First-principles data

1. aqueous [Zr(C7H3NO4)(OH)2(H2O)2], pentagonal bipyramidal, singlet, ligand bound by 2 carboxyl O and 1 ring N; ligand, in any protonation state: dipicolinate: B3LYP-D4/C-PCM with no outer waters longest bond length from Zr to water 2.337 Å